Calculated properties

Hg5Pt3 [Cmmm, No. 65] / r2SCAN+rVV10 (remark: doubtful: it includes the strain energy of another functional's geometry) / formation energy per atom 0.08 eV atom⁻¹
Pt4YBa [F-43m, No. 216] / DFT-LDA (remark: doubtful: it includes the strain energy of another functional's geometry) / formation energy per atom -0.84 eV atom⁻¹
Cu2TeSe6 [P-31m, No. 162] / DFT (r2SCAN) / formation energy per atom 0.04 eV atom⁻¹
HgZnRu2Cr [Pmmn, No. 59] / BEEF-vdW (remark: doubtful: it includes the strain energy of another functional's geometry) / formation energy per atom 0.25 eV atom⁻¹
InSeBr [P21/m] / rev-vdW-DF2 / formation energy per atom -0.75 eV atom⁻¹
MgLi2I4 [Cmmm, No. 65] / PET-OMAD-S+D3(BJ) (machine-learned potential) / formation energy per atom -1.48 eV atom⁻¹
ReVZr2Ge2 [P-4m2, No. 115] / DFT (PBEsol) / formation energy per atom -0.64 eV atom⁻¹
SnCaS2 [Imma, No. 74] / DFT (r2SCAN) / formation energy per atom -1.40 eV atom⁻¹